Calculated properties

At the DFT-r2SCAN level, Y$_{4}$RuZn$_{3}$ intermetallic in P4/mmm shows a bare intraband plasma frequency ħω_p of 4.03 eV, a minimum unscreened plasma energy over polarizations of 3.60 eV, an energy of the lowest plasmon mode of 12.78 eV, a quasi-static Q$_{LSPR}$ (−ε$_{1}$/ε$_{2}$) at 633 nm of 0.02, a solar absorptance of an opaque sample of 46 % and a T$_{lum}$ (film thickness 10 nm) of 30 %.
At the DFT-r2SCAN level, copper arsenide (Cu$_{2}$As) in P4/nmm shows a bare intraband plasma frequency ħω_p of 6.31 eV, a minimum unscreened plasma energy over polarizations of 5.36 eV, an energy of the lowest plasmon mode of 2.09 eV, a photon-energy span of the clear window above the plasmon of 0.00 eV, a quasi-static Q$_{LSPR}$ (−ε$_{1}$/ε$_{2}$) at 633 nm of 0.16 and a solar absorptance of an opaque sample of 38 %.
At the r²SCAN+rVV10 level, As3 In4 Te1 in I$\bar{4}$2m shows a bare intraband plasma frequency ħω_p of 3.58 eV, a minimum unscreened plasma energy over polarizations of 3.36 eV, an energy of the lowest plasmon mode of 1.23 eV, a photon-energy span of the clear window above the plasmon of 0.87 eV, a solar absorptance of an opaque sample of 64 % and a T$_{lum}$ (film thickness 10 nm) of 63 %.
At the DFT-r2SCAN level, calcium scandium hafnium arsenide (Ca$_{4}$ScHf$_{3}$As$_{8}$) in R$\bar{3}$m shows a bare intraband plasma frequency ħω_p of 2.53 eV, a minimum unscreened plasma energy over polarizations of 1.97 eV, an energy of the lowest plasmon mode of 16.69 eV, a solar absorptance of an opaque sample of 60 %, a T$_{lum}$ (film thickness 10 nm) of 36 % and a width of the hyperbolic region of 0.00 eV.
According to DFT-r2SCAN, Li$_{5}$Tl$_{2}$ intermetallic in R$\bar{3}$m has a bare intraband plasma frequency ħω_p of 5.83 eV, a minimum unscreened plasma energy over polarizations of 5.75 eV, an energy of the lowest plasmon mode of 10.39 eV, a quasi-static Q$_{LSPR}$ (−ε$_{1}$/ε$_{2}$) at 633 nm of 1.1, a solar absorptance of an opaque sample of 31 % and a T$_{lum}$ (film thickness 10 nm) of 49 %.
At the DFT-r2SCAN level, La$_{6}$PdGa$_{2}$ intermetallic in P$\bar{6}$2m shows a bare intraband plasma frequency ħω_p of 1.82 eV, an energy of the lowest plasmon mode of 11.20 eV, a quasi-static Q$_{LSPR}$ (−ε$_{1}$/ε$_{2}$) at 633 nm of 0.40, a solar absorptance of an opaque sample of 36 %, a T$_{lum}$ (film thickness 10 nm) of 25 % and a width of the hyperbolic region of 0.00 eV.
At the DFT-r2SCAN level, copper titanium antimonide (Cu$_{2}$TiSb) in P4/mmm shows a bare intraband plasma frequency ħω_p of 4.32 eV, a minimum unscreened plasma energy over polarizations of 3.63 eV, an energy of the lowest plasmon mode of 15.83 eV, a solar absorptance of an opaque sample of 49 %, a T$_{lum}$ (film thickness 10 nm) of 29 % and a width of the hyperbolic region of 0.00 eV.
At the DFT-r2SCAN level, Sc$_{2}$MgPd$_{3}$ intermetallic in P$\bar{3}$m1 shows a bare intraband plasma frequency ħω_p of 5.19 eV, an energy of the lowest plasmon mode of 11.11 eV, a quasi-static Q$_{LSPR}$ (−ε$_{1}$/ε$_{2}$) at 633 nm of 0.96, a solar absorptance of an opaque sample of 32 %, a T$_{lum}$ (film thickness 10 nm) of 53 % and a width of the hyperbolic region of 0.00 eV.
At the DFT-r2SCAN level, BaPd$_{3}$In$_{2}$ intermetallic in Cmcm shows a bare intraband plasma frequency ħω_p of 3.49 eV, a minimum unscreened plasma energy over polarizations of 2.70 eV, an energy of the lowest plasmon mode of 9.37 eV, a quasi-static Q$_{LSPR}$ (−ε$_{1}$/ε$_{2}$) at 633 nm of 0.51, a solar absorptance of an opaque sample of 39 % and a T$_{lum}$ (film thickness 10 nm) of 33 %.
According to DFT-r2SCAN, CeRuSn intermetallic in C2/m has a bare intraband plasma frequency ħω_p of 1.64 eV, a minimum unscreened plasma energy over polarizations of 1.26 eV, an energy of the lowest plasmon mode of 13.74 eV, a solar absorptance of an opaque sample of 49 %, a T$_{lum}$ (film thickness 10 nm) of 23 % and a width of the hyperbolic region of 0.00 eV.
At the DFT-r2SCAN level, VRh$_{3}$ intermetallic in Pmmn shows a bare intraband plasma frequency ħω_p of 4.21 eV, a minimum unscreened plasma energy over polarizations of 3.75 eV, an energy of the lowest plasmon mode of 10.03 eV, a quasi-static Q$_{LSPR}$ (−ε$_{1}$/ε$_{2}$) at 633 nm of 0.05, a solar absorptance of an opaque sample of 30 % and a T$_{lum}$ (film thickness 10 nm) of 6 %.
According to DFT-r2SCAN, Zr$_{2}$CuGa$_{3}$ intermetallic in Cm has a bare intraband plasma frequency ħω_p of 3.28 eV, a minimum unscreened plasma energy over polarizations of 2.62 eV, an energy of the lowest plasmon mode of 16.10 eV, a solar absorptance of an opaque sample of 48 %, a T$_{lum}$ (film thickness 10 nm) of 24 % and a width of the hyperbolic region of 0.00 eV.
At the DFT-r2SCAN level, cerium vanadium tungsten nitride (Ce$_{2}$VWN$_{6}$) in P2$_{1}$/c shows a bare intraband plasma frequency ħω_p of 2.80 eV, a minimum unscreened plasma energy over polarizations of 2.69 eV, an energy of the lowest plasmon mode of 14.05 eV, a solar absorptance of an opaque sample of 55 %, a T$_{lum}$ (film thickness 10 nm) of 26 % and a width of the hyperbolic region of 0.00 eV.
At the DFT-r2SCAN level, PdPt$_{4}$Au$_{2}$ intermetallic in Cmmm shows a bare intraband plasma frequency ħω_p of 5.69 eV, a minimum unscreened plasma energy over polarizations of 4.37 eV, a quasi-static Q$_{LSPR}$ (−ε$_{1}$/ε$_{2}$) at 633 nm of 0.85, a solar absorptance of an opaque sample of 25 %, a T$_{lum}$ (film thickness 10 nm) of 21 % and a width of the hyperbolic region of 0.00 eV.
According to DFT-r2SCAN, Nb2PtGa in Pmmm has a bare intraband plasma frequency ħω_p of 5.33 eV, a minimum unscreened plasma energy over polarizations of 3.88 eV, an energy of the lowest plasmon mode of 16.27 eV, a solar absorptance of an opaque sample of 40 %, a T$_{lum}$ (film thickness 10 nm) of 17 % and a width of the hyperbolic region of 0.00 eV.
At the DFT-r2SCAN level, rhodium indium antimonide (Rh$_{8}$InSb$_{2}$) in Immm shows a bare intraband plasma frequency ħω_p of 2.45 eV, a minimum unscreened plasma energy over polarizations of 2.30 eV, an energy of the lowest plasmon mode of 18.10 eV, a quasi-static Q$_{LSPR}$ (−ε$_{1}$/ε$_{2}$) at 633 nm of 0.39, a solar absorptance of an opaque sample of 33 % and a T$_{lum}$ (film thickness 10 nm) of 17 %.